Computed values

We ran DFT (r2SCAN) on ScTi5Pd6 (Immm, orthorhombic) and found that its V_zz(Sc) is 0.41 ×10²¹ V/m², its electric field gradient asymmetry η at the scandium nucleus is 0.11, its magnitude of the Sc quadrupole coupling constant is 2.20 MHz and its position of the highest-frequency peak in the scandium NQR spectrum is 0.472 MHz. We ran r²SCAN+U on AgVF5 (C2/c) and found that its V_zz(Ag) is -2.48 ×10²¹ V/m², its electric field gradient asymmetry η at the silver nucleus is 0.01, its V_zz(V) is -6.92 ×10²¹ V/m², its electric field gradient asymmetry η at the vanadium nucleus is 0.04, its magnitude of the V quadrupole coupling constant is 8.70 MHz and its position of the highest-frequency peak in the vanadium NQR spectrum is 1.86 MHz.